With DFT-PBE, we obtain for the neutral S self-interstitial (S_i) in spinel trinickel tetrasulfide (S-rich environment, 28 atoms per supercell) a defect formation energy of 2.57 eV.
Calculations on a neutral In vacancy (V_In) in aluminum indium oxide (AlInO3) (R32, no. 155) (40 atoms per supercell, pure elements as reference) with DFT-PBEsol yield a defect formation energy of 7.35 eV.
Calculations on a neutral As-on-P antisite (As_P) in Al3PAs2 (Imm2, no. 44) (30 atoms per supercell, pure elements as reference) with SCAN (remark: doubtful: it includes the strain energy of another functional's geometry) yield a defect formation energy of 0.29 eV.
With MACE-MPA-0 (machine-learned potential), we obtain for a neutral W vacancy (V_W) (next to 4 Mo, 4 Nb and 6 W) in Nb2W3Mo2 intermetallic (R3m, no. 160) (28 atoms per supercell, pure elements as reference) a defect formation energy of 3.31 eV.
Calculations on a neutral Co vacancy (V_Co) in cobalt titanium fluoride (CoTiF6) (Fm-3m, no. 225) (32 atoms per supercell, pure elements as reference) with DFT-r2SCAN (remark: not the ground state; doubtful) yield a defect formation energy of 3.79 eV.
Calculations on a neutral As-on-Al antisite (As_Al) in cubic aluminium arsenide (Al-rich environment, 54 atoms per supercell) with DFT-PBE yield a defect formation energy of 3.11 eV.
With vdW-DF-cx, we obtain for the neutral As self-interstitial (As_i) in In2NAs (R3m, no. 160) (28 atoms per supercell, pure elements as reference) (remark: doubtful: it includes the strain energy of another functional's geometry) a defect formation energy of 1.27 eV.
Calculations on a neutral Ge vacancy (V_Ge) (10-fold site) in niobium germanide (Nb5Ge3) (Fmmm, no. 69) (Nb-rich environment, 32 atoms per supercell) with PET-OMat-S (machine-learned potential) yield a defect formation energy of 2.62 eV.
Calculations on a neutral S vacancy (V_S) (next to 3 Ta) in tantalum molybdenum sulfide (TaMoS4) (P-6m2, no. 187) (24 atoms per supercell, pure elements as reference) with r²SCAN+rVV10 (remark: doubtful: it includes the strain energy of another functional's geometry) yield a defect formation energy of 2.98 eV.
Calculations on a neutral O vacancy (V_O) (next to 2 Hf and 1 Sn) in ordered HfSn0.5Ge0.5O4 (Immm, no. 71) (36 atoms per supercell, pure elements as reference) with DFT-PBE (remark: doubtful: it includes the strain energy of another functional's geometry) yield a defect formation energy of 4.40 eV.
With SevenNet-0 (machine-learned potential), we obtain for a neutral O vacancy (3-fold site) in HfZr2TiO8 (P-42m) (24-atom cell, from the pure elements) a defect formation energy of 5.87 eV.
With DFT-PBEsol, we obtain for a neutral Al-on-B antisite in Al3BN4 (P-42m) (under +2.4% of biaxial strain in the (001) plane, 32-atom cell, from the pure elements) a defect formation energy of -2.08 eV.
With LAK, we obtain for a neutral As-on-In antisite (As_In) (site 1 of 3) in ordered In0.75Ga0.25P0.25As0.75 (Pmm2, no. 25) (32 atoms per supercell, pure elements as reference) (remark: doubtful: it includes the strain energy of another functional's geometry) a defect formation energy of 2.39 eV.
With rev-vdW-DF2, we obtain for a neutral Se vacancy (V_Se) (site 3 of 3) in ordered WSe1.5Te0.5 (P-1, no. 2) (24 atoms per supercell, pure elements as reference) a defect formation energy of 3.32 eV.
With DFT-PBEsol, we obtain for a neutral O vacancy in Ca4PSbO (I4mm) (35-atom cell, from the pure elements) a defect formation energy of 6.55 eV.
Calculations on a neutral N vacancy (next to 3 Hf and 3 Ta) in Hf2TaNbN4 (P3m1) (32-atom cell, from the pure elements) with PET-OMat-S (machine-learned potential) yield a defect formation energy of 2.89 eV.
With DFT-PBE, we obtain for a neutral Ga-on-As antisite (Ga_As) (next to 4 Ga) in Ga2AlPAs2 (P3m1, no. 156) (24 atoms per supercell, pure elements as reference) (remark: doubtful) a defect formation energy of 1.67 eV.
Calculations on a neutral Mo-on-W antisite (next to 3 Mo, 1 Ta and 4 W) in TaW6Mo (R-3m) (32-atom cell, from the pure elements) with SCAN (remark: doubtful: it includes the strain energy of another functional's geometry) yield a defect formation energy of -0.04 eV.
Calculations on a neutral Cd-on-Te antisite (Cd_Te) (next to 1 Cd and 3 Zn) in ordered Cd0.5Zn0.5Te (R3m, no. 160) (28 atoms per supercell, pure elements as reference) with PBEsol+D3(BJ) (remark: doubtful: it includes the strain energy of another functional's geometry) yield a defect formation energy of 3.89 eV.
With PET-OMat-S+D3(BJ) (machine-learned potential), we obtain for a neutral N vacancy (site 8 of 8) in SnGe2Si3N8 (Pm) (28-atom cell, from the pure elements) a defect formation energy of 3.63 eV.
Calculations on a neutral Hf vacancy in MgHf (R-3m) (32-atom cell, Hf-rich) with LAK (remark: doubtful: it includes the strain energy of another functional's geometry) yield a defect formation energy of 2.00 eV.
Calculations on the neutral Mg self-interstitial (Mg_i) in Pb2Mg3As2O2 (I4/mmm, no. 139) (36 atoms per supercell, pure elements as reference) with DFT (LDA) (remark: doubtful: it includes the strain energy of another functional's geometry) yield a defect formation energy of 1.17 eV.
Calculations on a neutral Se vacancy (V_Se) in a sheet of gallium monoselenide (Ga-rich environment, 36 atoms per supercell) with DFT-PBEsol yield a defect formation energy of 1.62 eV.
Calculations on a neutral N vacancy (V_N) in Ti2CN (P4/mmm, no. 123) (32 atoms per supercell, pure elements as reference) with AM05 (remark: doubtful: it includes the strain energy of another functional's geometry) yield a defect formation energy of 3.32 eV.
With DFT-PBE, we obtain for a neutral O vacancy (V_O) (site 4 of 4) in lithium titanium oxide (Li3Ti8O16) (P-4m2, no. 115) (27 atoms per supercell, pure elements as reference) (remark: doubtful: it includes the strain energy of another functional's geometry) a defect formation energy of 5.91 eV.
Calculations on the neutral H interstitial (H_i) in double perovskite Ba2NaOsO6 (30 atoms per supercell, pure elements as reference) with DFT-PBE yield a defect formation energy of -0.36 eV.
Calculations on a neutral Hg vacancy (V_Hg) in B2 LiHg (Li-rich environment, 32 atoms per supercell) with DFT-r2SCAN yield a defect formation energy of 0.13 eV.
Calculations on a neutral S vacancy (site 1 of 6) in a sheet of As2S3 (20-atom cell, S-rich) with PET-MAD-S 1.6 (machine-learned potential) yield a defect formation energy of 0.71 eV.
With DFT-PBE, we obtain for a neutral Fe vacancy (12-fold site) in tetragonal Fe2As (P4/nmm) (24-atom cell, As-rich) a defect formation energy of 0.48 eV.
With DFT-r2SCAN, we obtain for a neutral Ag vacancy (V_Ag) in AgCuAl2 intermetallic (P2/m, no. 10) (32 atoms per supercell, pure elements as reference) a defect formation energy of 0.60 eV.
Calculations on a neutral P vacancy in a sheet of Cu2WP2Cl2 (28-atom cell, from the pure elements) with DFT-PBE (remark: doubtful: it includes the strain energy of another functional's geometry) yield a defect formation energy of 1.25 eV.
Calculations on a neutral Si vacancy (site 2 of 5) in Sn3Si5 (R3m) (32-atom cell, Si-rich) with PET-OMat-S (machine-learned potential) yield a defect formation energy of 1.74 eV.